| crystal | symmetry | system | theory | remark | result |
|---|---|---|---|---|---|
| Ni2AuCd | P4/mmm | -1% uniaxial strain along [100] | r²SCAN | - | lowest zone-centre optic mode frequency (negative when imaginary) 90.86 cm-1 |
| Al₄N₃Sb | #6 | - | HSE | without LO-TO splitting | highest-frequency Γ mode without LO–TO splitting 819 cm-1 |
| FeB-type HfSi | - | +0.5% biaxial strain in the (100) plane | HSE12s | - | density of electronic states g(E) within roughly 0.2 eV on either side of the Fermi level 0.179 states/eV per atom; E_strain 0.829 meV/atom; direction-averaged in-plane stress σ_ip (positive for tension) 1.498 GPa |
| TiPtAg | #107 | on the lattice of TiNiAg | GGA-PBEsol | - | calculated band gap 0.0 eV |
| MgAl₂Te₄ | #166 | - | rev-vdW-DF2 | without LO-TO splitting | highest-frequency Γ mode without LO–TO splitting 390 cm-1 |
| YGe2TaO8 | I-4m2 | on the lattice of ScGe2TaO8 | r²SCAN | - | average nearest-neighbour interatomic distance 1.784 angstrom; mean distance d_avg of the 8 nearest atoms from the Y site 2.258 angstrom |
| LiNbO3-type MgTiO3 | R3c | -1.5% uniaxial strain along [0001], other dimensions held | r²SCAN | - | average nearest-neighbour interatomic distance 1.892 angstrom; smallest first-neighbour distance of titanium 1.858 angstrom; largest Ti–ligand distance in the first coordination shell 1.858 angstrom |
| rhombohedral BaBiO₃ | - | - | AM05 | - | density of electronic states g(E) within roughly 0.4 eV on either side of the Fermi level 0.121 states/eV per atom |
| Ti₃Ge | #223 | - | GGA-PBEsol | - | mean atomic volume 15 Å^3/atom |
| InAl₃Sb₄ | #156 | +1% biaxial strain in the (11-20) plane | PET-OMat-S (machine-learned potential) | without LO-TO splitting | highest-frequency Γ mode without LO–TO splitting 302 cm-1 |
| HgBe₃Te₄ | #38 | - | HSE | - | calculated band gap 1.4 eV |
| MnHgSe₂ | #166 | - | PBEsol+DMFT | - | largest long-lived d-shell local moment in the paramagnetic state 3.239 μ_B; maximum short-time (τ = 0) d-shell moment 3.478 μ_B |
| Zr₂Co₂FeNi | #12 | on the lattice of Zr2Co2NiPd | GGA-PBEsol | - | density of electronic states g(E) within roughly 0.2 eV on either side of the Fermi level 0.980 states/eV per atom; degree of spin polarisation around E_F -26.36 %; max. atomic spin moment m_s 1.717 μ_B |
| α-MgCl2 | R-3m | +3.6% shear strain between [1-100] and [11-20] | rVV10 | - | E_strain 2.380 meV/atom; τ 0.949 GPa |
| CuBC4N4 | P-43m | - | LDA | - | calculated band gap 3.4 eV |
| PbGeO₄ | #14 | - | r²SCAN | doubtful: the gap is so narrow that the bands may be inverted | electron effective mass 0.19 mₑ |